Compound	Symmetry	System	Theory	Nearest-neighbor Gd-Se distance (charge state 0) [Å]	Displacement of Gd from the lattice site in charge state 0 [Å]
rhombohedral bismuth selenide	#166	Bi-site Gd	HSE06	2.88	0.12